Crystal	Space group	Case	Functional	Remark	Interaction energy of the pair (negative for attraction) [eV]
orthorhombic NbNi17	Amm2, no. 38	small pair separation	r2SCAN	doubtful: it includes the strain energy of another functional's geometry	0.655
orthorhombic In4Ga4Te7I	Imma, no. 74	far configuration	PET-OMAD-S (machine-learned potential)	-	0.235
In6Ga6PN9As2	P3m1	middle pair	r2SCAN+rVV10	-	-0.372
Ta8Nb2C7S	Cc	far pair	HISS	doubtful: it includes the strain energy of another functional's geometry	-0.404
Pd6Se7Cl	Pm	close pair	HISS	doubtful: it includes the strain energy of another functional's geometry	0.115
monoclinic CdAg5Al10	Cm, no. 8	small pair separation	SCAN+rVV10	doubtful: it includes the strain energy of another functional's geometry	-0.246
Rb13Ba2Au5Br10	P1	close pair	PBEsol	doubtful: the reference from which the result counts may be unsound	0.523
triclinic Sc6WSi7	P-1, no. 2	small pair separation	HSE06	doubtful: it includes the strain energy of another functional's geometry	-0.182
Cs6Tl3Ti3Br16Cl2	Cm	close pair	r2SCAN	doubtful: the cells may be in different spin or electronic states, so their differences needn't come from the stated change	0.095
monoclinic Ti2V13W12	Cm, no. 8	far configuration	TM	doubtful: it includes the strain energy of another functional's geometry	-0.173
trigonal CuMo7N8	P3m1, no. 156	far configuration	r2SCAN+SOC	doubtful: it includes the strain energy of another functional's geometry	0.172
rhombohedral Ca2Ta25C27	R-3m, no. 166	far configuration	CHGNet 0.3.0 (machine-learned potential)	-	0.093